Ho2Mn6Fe11 [R-3m] by DFT (PBE) → volume 12.7 Å³ per atom